Simulation summary

F in place of one Si atom 0.4 Å below the Si-terminated ZrSi2(021) surface, axes c < a < b, F relaxes off the site; RPBE on rescaled rev-vdW-DF2 geometries (remark: the same calculation in rev-vdW-DF2 missed its lab check on pure metals); substitution energy ΔE_sub (F source: HF gas minus 0.5 H2, Si sink: solid Si): -0.95 eV; ΔE_seg (this site minus the equivalent site at 5.3 Å depth): -2.91 eV
Ge in place of one Si atom 2.7 Å below the Si-terminated hexagonal MoSi2(10-11) surface; BEEF-vdW on rescaled rev-vdW-DF2 geometries (remark: the same calculation in rev-vdW-DF2 missed its lab check on pure metals); ΔE_sub (Ge from Ge(s), Si to Si(s)): 0.72 eV; ΔE_seg (this site minus the equivalent site at 4.5 Å depth): -0.03 eV
W substituting for one Ti atom 0.6 Å beneath the Si/Ti-terminated (131) surface of C54 TiSi2, a < b < c setting; RPBE on rescaled rev-vdW-DF2 geometries (remark: the same calculation in rev-vdW-DF2 missed its lab check on pure metals); ΔE_sub (W from W(s), Ti to Ti(s)): 0.51 eV; ΔE_seg (this site minus the equivalent site at 4.6 Å depth): -0.04 eV
one indium atom incorporated on the silicon sublattice in the outermost plane of the silicon-terminated (111) face of NiSi2; RPBE on rescaled rev-vdW-DF2 geometries (remark: the same calculation in rev-vdW-DF2 missed its lab check on pure metals); substitution energy of In for Si (In referenced to gas-phase InH3 minus 3/2 H2, Si to solid Si): -1.82 eV; ΔE_seg (this site minus the equivalent site at 4.6 Å depth): -1.07 eV
B in place of one Si atom in the top plane of the Si-terminated CoSi2(111) surface; r2SCAN+rVV10 on rescaled rev-vdW-DF2 geometries (remark: the same calculation in rev-vdW-DF2 missed its lab check on pure metals; the thin clean slab is slightly more stable with its upper planes slid); substitution energy of B for Si (B referenced to gas-phase BH3 minus 3/2 H2, Si to solid Si): 0.30 eV
Nb substituting for one W atom at a depth of 2.2 Å in W(110); BEEF-vdW on rescaled rev-vdW-DF2 geometries (remark: the same calculation in rev-vdW-DF2 missed its lab check on pure metals); ΔE_sub (Nb from Nb(s), W to W(s)): -0.37 eV; ΔE_seg (this site minus the equivalent site at 4.4 Å depth): 0.01 eV
RhAl(110) slab with one Zn atom substituted at the Al site 2.2 Å below its Al/Rh-terminated surface; RPBE on rescaled rev-vdW-DF2 geometries (remark: the same calculation in rev-vdW-DF2 missed its lab check on pure metals); ΔE_sub (Zn from Zn(s), Al to Al(s)): 1.24 eV; ΔE_seg (this site minus the equivalent site at 4.3 Å depth): 0.15 eV
C_Al in RuAl(110) (top surface layer, Al/Ru-terminated), relaxed C position: off-site; r2SCAN+rVV10 on rescaled rev-vdW-DF2 geometries (remark: the same calculation in rev-vdW-DF2 missed its lab check on pure metals; the slab may have a lower magnetic state); ΔE_sub for C replacing Al, with μ(C) = E(CH4, gas) − 2 E(H2, gas) and μ(Al) = E(solid Al) per atom: 3.95 eV; ΔE_seg (this site minus the equivalent site at 4.2 Å depth): -1.24 eV
Pd in place of one Mo atom 4.4 Å below the Mo(110) surface; rev-vdW-DF2 (remark: this method missed its lab check on pure metals); ΔE_sub (Pd from Pd(s), Mo to Mo(s)): 0.84 eV
NiSi(010) slab with one C atom substituted at the Ni site 3.3 Å below its Ni/Si-terminated surface, shortest axis b, longest axis c, carbon relaxes out of the lattice site; r2SCAN+rVV10 on rescaled rev-vdW-DF2 geometries (remark: the same calculation in rev-vdW-DF2 missed its lab check on pure metals); formation energy of substitutional C from gaseous CH4, yielding 2 H2(g) and ferromagnetic bulk Ni: 4.48 eV; ΔE_seg (this site minus the equivalent site at 5.0 Å depth): -0.24 eV
Ag_Si in PtSi(011) (Si termination, depth 1.9 Å), shortest axis b, longest axis c; RPBE on rescaled rev-vdW-DF2 geometries (remark: the same calculation in rev-vdW-DF2 missed its lab check on pure metals); ΔE_sub (Ag from Ag(s), Si to Si(s)): 1.62 eV; ΔE_seg (this site minus the equivalent site at 5.1 Å depth): 0.41 eV
NiAl(110) slab with one F atom substituted at the Al site 4.2 Å below its Al/Ni-terminated surface, relaxed F position: off-site; r2SCAN+rVV10 on rescaled rev-vdW-DF2 geometries (remark: the same calculation in rev-vdW-DF2 missed its lab check on pure metals); substitution energy ΔE_sub (F source: HF gas minus 0.5 H2, Al sink: solid Al): 3.75 eV
one arsenic atom incorporated on the aluminum sublattice in the outermost plane of the aluminum-terminated (110) face of Al3Ta; RPBE on rescaled rev-vdW-DF2 geometries (remark: the same calculation in rev-vdW-DF2 missed its lab check on pure metals); substitution energy of As for Al (As referenced to gas-phase AsH3 minus 3/2 H2, Al to solid Al): -0.69 eV; ΔE_seg (this site minus the equivalent site at 5.3 Å depth): -1.31 eV
Ta substituting for one Rh atom at a depth of 4.0 Å in Rh(110); BEEF-vdW on rescaled rev-vdW-DF2 geometries (remark: the same calculation in rev-vdW-DF2 missed its lab check on pure metals); ΔE_sub (Ta from Ta(s), Rh to Rh(s)): -2.22 eV; ΔE_seg (this site minus the equivalent site at 5.2 Å depth): -0.10 eV
In in place of one Ta atom 4.2 Å below the Si-terminated TaSi2(10-12) surface; RPBE on rescaled rev-vdW-DF2 geometries (remark: the same calculation in rev-vdW-DF2 missed its lab check on pure metals); substitution energy of In for Ta (In referenced to gas-phase InH3 minus 3/2 H2, Ta to solid Ta): 2.75 eV
nickel substituting for a single rhodium atom 0.8 Å beneath the silicon-terminated (011) surface of RhSi in the MnP structure, shortest axis b, longest axis c; r2SCAN+rVV10 on rescaled rev-vdW-DF2 geometries (remark: the same calculation in rev-vdW-DF2 missed its lab check on pure metals); Ni-for-Rh replacement energy (reference states: ferromagnetic solid for Ni, elemental solid for Rh): 0.61 eV; ΔE_seg (this site minus the equivalent site at 3.3 Å depth): -0.10 eV